{"compound": "rearranged form of amorphous SiO2 with F", "system": "one impact of a neutral 5 eV H atom, incident along the normal, on a line that passes 0.56 Å from F 1.4 Å below the top and 0.92 Å from Si 2.3 Å below the top, slab at 0 K, at the moment of the greatest force on the projectile", "method": "r²SCAN molecular dynamics", "remark": "one trajectory, not a mean; a learned potential made the glass", "force acting on the projectile [eV/Å]": 8.9, "d(projectile–nearest F) [angstrom]": 0.94, "projectile depth d below the host's uppermost atom (d < 0 above it) [angstrom]": 0.79, "kinetic energy E_kin of the bombarding particle [eV]": 1.13}
{"compound": "Ca-atom interstitial in amorphous SiCN:H film material with hydrogen concentration of 39 at.%", "system": "mean over the most stable site of each cell", "method": "HSE06 on r²SCAN geometries", "remark": "not checked against measurements; the glass is a bond-switching model", "ε(+2/0) − E_v [eV]": 2.10}
{"compound": "adsorbed H atom on the Si-terminated CoSi₂(111) surface precovered with 7.2 I atoms/nm²", "system": "A = 1.12 nm²", "method": "optB88-vdW//rev-vdW-DF2", "remark": "the same calculation in rev-vdW-DF2 missed its lab check on clean surfaces", "energy of formation from H₂(g) [eV]": -0.20, "change in adsorption energy relative to the clean surface (positive = weaker binding) [eV]": 0.11}
{"compound": "the reaction AlH3F* + RuOF3* → RuHOF3* + AlH2F* on Ru(0001)", "method": "r²SCAN+rVV10//rev-vdW-DF2", "remark": "the same calculation in rev-vdW-DF2 missed its lab check; the path may rise further; only an estimate, as no saddle converged", "E_a relative to separately adsorbed reactants [eV]": 1.02}
{"compound": "alpha-Ga₂O₃", "system": "substitutional P on the Ga site, neutral defects, 1 × 10²⁰ cm⁻³, 300 K, RTA", "method": "PBEsol (partly with r²SCAN force constants) + T-matrix and Boltzmann transport", "remark": "the same calculation in r2SCAN missed its lab check", "ν at 50% cumulative κ_L [THz]": 2.4, "MFP below which phonons contribute 50% of the lattice thermal conductivity [nm]": 63}
{"compound": "Li3Pd", "space_group": "Fm-3m", "system": "r2SCAN structure", "method": "HSE06 + Boltzmann transport with a constant relaxation time", "remark": "the same calculation in r2SCAN missed its lab check on Hall coefficients for a constant mean free path", "ordinary R_H (295 K, B → 0) [×10⁻¹⁰ m³/C]": 0.457}
{"compound": "N dangling bond (backed by two Si) near the interface of Si₃N₄ on the polar faces of Al₀.₂₅Ga₀.₇₅N", "system": "3.3 Å into the amorphous Si3N4 from interface 2, the N face, (000-1), of Al0.25Ga0.75N against Si3N4, total charge 0, reaction: N• + H2 → N-H + H", "method": "LC-ωPBE", "remark": "one path at one site in one model; the released atom ends up bonded, not free; an end point may not be fully relaxed; more than one step, with one saddle converged; the reactants have a lower arrangement; not checked against measurements", "activation energy of the forward reaction [eV]": 0.60}
{"compound": "cubic SrTiO3", "space_group": "Pm-3m", "system": "interstitial Cr", "method": "r²SCAN with HSE06 band edges", "remark": "a lower state may be missing; a charge may not be stable; such peaks were too low in GaN", "luminescence band maximum for radiative capture of a hole by the defect with charge +3 [eV]": 1.11}
{"compound": "gas-phase reaction In(tfac)3 → In(tfac)2 + tfac", "system": "tfac: trifluoroacetylacetonato", "method": "PBE0-D3(BJ)", "d_min(In-O) to the leaving ligand in the reactant [angstrom]": 2.135, "r_max(In–O), leaving ligand, reactant [angstrom]": 2.142, "total Wiberg-Mayer bond order to the leaving ligand": 0.79, "atoms-in-molecules (AIM) charge on the leaving ligand in the reactant [e]": -0.70, "D_e to unrelaxed fragments [kJ mol⁻¹]": 439}
{"compound": "gas-phase dissociative ionization e⁻ + Hf(NEtMe)4 → Hf(NEtMe)3⁺ (rearranged) + NEtMe + 2 e⁻", "method": "B2GP-PLYP-D3(BJ)//ωB97X-D3(BJ)", "remark": "not checked against measurements", "thermochemical threshold at 0 K [eV]": 8.95}
{"compound": "a-Si₃N₄ slab terminated by NH₂ (4.3 nm⁻²) and NH (4.3 nm⁻²)", "system": "reaction N-H* + Hf(NMe2)4 → N-Hf(NMe2)3* + HNMe2 (Hf(NMe2)4 = tetrakis(dimethylamido)hafnium) at a full inhibitor layer of 1,2,4-triazole (bound by triazole + NH2* → C2H2N3* + NH3; 3.4 per nm²), less one molecule per cell,, supercell area 1.16 nm², p_gas = 10 Pa", "method": "transition-state theory on ωB97M-V//r²SCAN+rVV10", "remark": "not checked against measurements; its edge-sharing tetrahedra may be unusually reactive; one patch of a glass that a learned potential made; the slab has a lower form; with estimated vibrations", "log10 of the net rate per site in s⁻¹ at 150 °C, ignoring competing reactions": -3.3, "log10 of the net rate per site in s⁻¹ at 250 °C, ignoring competing reactions": -3.6, "log10 of the net rate per site in s⁻¹ at 350 °C, ignoring competing reactions": -3.9}
{"compound": "t-phase ZrO₂ (space group P42/nmc) with 6.25 cation% Te", "system": "fully relaxed, single Zr₃₀Te₂O₆₄ SQS", "method": "r²SCAN+rVV10", "remark": "this method missed its lab check", "energy relative to the polar o-phase (Pca2_1) [meV per formula unit]": 47.5}
{"compound": "free pair of neutral lithium and aluminum atoms", "system": "lowest state found, E(AB) − E(A) − E(B)", "method": "scalar-relativistic ωB97M-V", "remark": "not checked against measurements", "V(r = 0.25 Å) [eV]": 641.9, "V(r = 0.3 Å) [eV]": 457.8, "V(r = 0.35 Å) [eV]": 342.8, "V(r = 0.4 Å) [eV]": 260.2, "V(r = 0.45 Å) [eV]": 197.6, "V(r = 0.5 Å) [eV]": 150.5}
{"compound": "lone Ir atom adsorbed on W(110) with both in-plane lattice constants expanded by 3%", "method": "RPBE", "remark": "not checked against measurements", "lowest hopping diffusion barrier [eV]": 0.779}
{"compound": "Rh(cod)Cp adsorbed on Rh(111) precovered with 3.8 NH per nm²", "system": "1.57 nm² cell, cod: 1,5-cyclooctadiene", "method": "RPBE//rev-vdW-DF2", "remark": "the same calculation in rev-vdW-DF2 missed its lab check on clean surfaces; it binds differently on the clean surface", "change in adsorption energy relative to the clean surface (positive = weaker binding) [eV]": 0.11}
{"compound": "5-layer stack of GaSe in AbbA BccB CaaC AbbA BccB stacking", "system": "stacking written from the bottom layer up, anion sites capitalized", "method": "HSE06 on r²SCAN+rVV10 geometries", "remark": "not checked against measurements", "valence-band maximum (VBM) at Γ vs. vacuum above the slab [eV]": -5.698, "fraction of the VBM probability density in layer 1 from the bottom [%]": 7, "fraction of the VBM probability density in layer 2 from the bottom [%]": 23, "fraction of the VBM probability density in layer 3 from the bottom [%]": 33, "fraction of the VBM probability density in layer 4 from the bottom [%]": 27, "fraction of the VBM probability density in layer 5 from the bottom [%]": 10}